Calculated properties

We ran r2SCAN on Nb$_{3}$NiSi$_{3}$ in #71 and found that its magnetic moment per atom is 0.0 μB per atom.
We ran r2SCAN on Sr$_{3}$CaZrO$_{6}$ in #167 and found that its magnetic moment per atom is 0.0 μB per atom.
When Nb3Ru in Pm-3n is calculated with r2SCAN, the magnetic moment per atom is 0.0 μB per atom.
When AcPt3Al2 in P6/mmm is calculated with PBE, the magnetic moment per atom is 0.0 μB per atom.